First-principles data

WSiC2 (P3m1), neutral W-on-Si antisite (site 1 of 2), 32-atom cell, from the pure elements / DFT (PBEsol) / E_form 2.4 eV
W3S5Te (Cm, No. 8) / HSE06@PBE / calculated Eg^dir 1.721 eV
Y4AsO4Cl (P2/m) / DFT (PBE) / isotropic shear modulus μ (Hill approximation) 55.57 GPa / VRH Young's modulus 140.8 GPa / Poisson's ratio (Voigt–Reuss–Hill average) 0.267
TaNbCN (P3m1), Se substituting for N, 11.1% Se / MS2 / N(E) within ~0.4 eV of EF 0.473 states/eV per atom